First-principles data

| compound | case | theory | remark | ΔQ (-1/-2) [amu^½ Å] | maximum atomic displacement between charge states -1 and -2 [angstrom] |
|---|---|---|---|---|---|
| monoclinic HfO₂ | hafnium vacancy defect, overall spin moment 1 μB when the defect charge is -1, 0 μB when it is -2, metastable arrangement when it is -2 | hybrid DFT (HSE06) | one charge is never the lowest (negative U) | 5.45 | 0.84 |